compound	system	method	remark	result
gaseous Se(CF3)Cl	name: chloro(trifluoromethyl)selenium	ωB97M-V//ωB97X-D3(BJ)	-	Se 4p character of the orbital vacated on vertical ionization 75 %; Cl 3p character of the orbital vacated on vertical ionization 21 %; rms radius of the orbital vacated by ionization without geometry relaxation 1.6 Å
lone bismuth atom on a free-standing one-layer 1H-WS2 membrane with one vacant S column (two S atoms missing)	-	r2SCAN+rVV10	not checked against measurements	energy barrier for passing through the monolayer from the landing site 5.33 eV
heavily doped SiGe (F-43m) with 3.7% substitution of Si by B ([B] = 8.7×10²⁰ cm⁻³)	long-range-ordered alloy, regularly spaced neutral dopants, constrained to the pristine r2SCAN cell, no SO coupling	DFT-r2SCAN	the same calculation in HSE06 missed its lab check	calculated doped-minus-undoped band gap difference using the host-like band edges -0.016 eV
H-covered diamond(111)	neutral Ge atom on C's site, periodic cell with a 0.88 nm² cross section	r2SCAN+rVV10	charges from the smooth valence density	Bader charge of the Ge atom (in the top atomic layer) 1.47 e; Bader charge of the Ge atom (in the second atomic layer) 1.58 e; Bader charge of the Ge atom (in the third atomic layer) 1.61 e; Bader charge of the Ge atom (in the fourth atomic layer) 1.63 e; Bader charge of the Ge atom (in the eighth atomic layer) 1.64 e